When B5P2AsBiSb (P1) is calculated with HSE06, the volumetric mass density is 5.959 g cm⁻³, the ⟨dNN⟩ is 2.038 angstrom, the cell parameter a is 4.888 angstrom, the length of lattice vector b is 5.946 angstrom, the cell length c is 6.004 angstrom and the average distance from Sb to its 4 nearest neighbors is 2.242 angstrom.
We ran HSE06 on RbBr2Cl (010) (Cm) (film 5.1 angstroms in thickness) and found that its computed VBM–CBM gap is 3.7 eV.
When Sc at the Y position (ScY) (next to 7 Pd) in Y4Pd3Cu (Pmm2) (on 1 of 16 sublattice sites) is calculated with PET-OMat-S (machine-learned potential), the ΔE_sub is 0.2 eV.
We ran r2SCAN on S at the Se position (SSe) (next to 2 Mo and 1 Ta) in TaMoSe4 (Pmma) (on 1 of 16 sublattice sites) and found that its DOS near EF (about ±0.4 eV) is 0.508 states/eV per atom.